First-principles data

Formula  Symmetry  Functional  Remark  Result  measured
HfMnSb2  P-3m1  r²SCAN  -  Hf 5d electron count per atom (filled states) 3.1; band center ε_5d − EF of occupied Hf states -2.58 eV; Mn 3d electron count per atom (filled states) 5.5; band center ε_3d − EF of occupied Mn states -3.47 eV; Sb 5s electron count per atom (filled states) 1.6; band center ε_5s − EF of occupied Sb states -9.82 eV  -
LaInBi2  P4/mmm  r²SCAN+rVV10  -  real part of the dielectric function at 633 nm -4.1; ε2 at 633 nm 14  -
BaCoO3  Cmcm  r²SCAN+U  -  Ba 5p electron count per atom (filled states) 5.9; occupied Ba 5p band center relative to the valence band maximum -11.12 eV; Co 3d electron count per atom (filled states) 6.9; occupied Co 3d band center relative to the valence band maximum -4.25 eV; O 2p electron count per atom (filled states) 5.1; occupied O 2p band center relative to the valence band maximum -2.53 eV  -
TiTaMo  Cmcm  r²SCAN  -  rigidity modulus 60.5 GPa; modulus of elasticity in tension 164 GPa; Poisson's ratio 0.35; density 10.7 g/cm3; bulk modulus 183 GPa; universal elastic anisotropy (AU) 0.45  -
Cs2Er2PuS6  C2/m  r²SCAN+rVV10  4f levels left out  E above hull 5 meV/atom; density 5.15 g/cm3; total magnetic moment without the 4f contribution 0.00 μB per formula unit  -
RhHf2N2  I4/mmm  r²SCAN  -  mean atoms-in-molecules (AIM) basin volume for Rh 17.9 Å3; mean atoms-in-molecules (AIM) basin volume for Hf 10.9 Å3; mean atoms-in-molecules (AIM) basin volume for N 10.8 Å3  -
BaIn2As2O7  R32  r²SCAN shifted to the HSE06 gap  -  static refractive index n(0) 1.75; electronic part of the relative permittivity (εel) 3.06; refractive index n (λ = 589 nm) 1.79; optical birefringence (λ → ∞) 0.052; birefringence at a wavelength of 589 nm 0.060; Abbe no. 27  -
CeAcN2I  P2_1/m  r²SCAN+rVV10  -  splitting of the top two valence bands 0.17 eV  -
Ni2PtAu  Pmmm  r²SCAN  -  volume magnetization μ0M 0.42 T; DOS spin polarization at EF -67 %  -
orthorhombic perovskite SrTcO3  Pnma  r²SCAN  -  largest magnetic moment from the spin density integrated over an atomic sphere 1.49 Bohr magnetons; average spin splitting within 1 eV below the valence band maximum 0.010 eV; average spin splitting in the lowest 1 eV of unoccupied states 0.008 eV; E(best non-AM order) − E(best AM order) 43 meV per magnetic atom  ordered moment 2.13 μB (orthorhombic perovskite, for Tc, 4 K)
AgRhF6  P-1  r²SCAN  -  C24 5.3 GPa; C25 -7.2 GPa; C26 -1.5 GPa; C34 -7.9 GPa; C35 5.9 GPa; C36 -2.0 GPa  -
TlIn2NpI6  R3  r²SCAN+U  -  EFG tensor eigenvalue Vzz for Tl 2.81 ×10²¹ V/m²; EFG asymmetry parameter η at the Tl site 0.00  -
Tl2CS3  C2/c  r²SCAN+rVV10 shifted to the HSE06 gap  -  refractive index for 589 nm light polarised at an angle of 24° to the a-axis 2.71; refractive index at 589 nm at 53° to the c axis 3.28; refractive index n along [010] at λ = 589 nm 3.29  -
Au2Zn8Sn  C2/m  r²SCAN  -  unscreened Drude plasma frequency ħω_p 7.78 eV; minimum principal-axis bare plasma energy ħω_p,min 6.79 eV; energy of the lowest plasmon mode 10.97 eV; localised surface plasmon Q factor (−ε1/ε2) for 633 nm light 2.2; solar absorptance αs (opaque) 12 %; T_vis of a 10 nm film 17 %  -
Sc2S3  P-3m1  r²SCAN+rVV10  -  mh (∥ ab) 1.5 m0; mh* (∥ c) 0.54 m0  -
Ni2TeSe  Cm  r²SCAN  -  ratio of absorption cross-section to particle volume for a small sphere suspended in water at wavelengths of 400 to 700 nm 37 μm²/μm³; ratio of absorption cross-section to particle volume for a small sphere suspended in water at wavelengths of 700 to 1350 nm 4.8 μm²/μm³  -